Computed values

| crystal | case | functional | remark | result |
|---|---|---|---|---|
| α-cristobalite SiO₂(101) slab with 4.9 single Si–OH groups per square nanometer of surface | reaction O-AlCl2* + OH → O-AlCl(OH)* + Cl (ligand's substitution by a radical; following O-H* + AlCl3 → O-AlCl2* + HCl; the grafted Al is bonded to one O and one OH of the surface), periodic cell with a 1.63 nm² cross section | r2SCAN+rVV10 | an electron probably moves on adsorption; the surface has already gained unpaired spins | zero-point energy correction to the activation barrier from the adsorbed state -0.01 eV; change in zero-point energy upon adsorption, before any reaction 0.13 eV |
| H-covered Si(001)-(2×1) with rebonded SB step edges, apart from the reacting sites | reaction GeH3SiH3(g) → GeH3* + SiH3* (dissociative adsorption) at two neighbouring rebonded atoms at a step's foot (bare Si and bare Si), 4.73 nm² slab cell | r2SCAN+rVV10 | - | zero-point energy correction to the activation energy from the adsorbed state -0.03 eV; ΔZPE of the transition state relative to the separated reactants -0.03 eV; ZPE(adsorbed state before reaction) − ZPE(separated reactants) 0.00 eV |